| Compound | Space group | Theory | Rigidity modulus [GPa] | E [GPa] |
|---|---|---|---|---|
| Ni5Zn8 | I-43m, cubic | r2SCAN meta-GGA | 55 | 148 |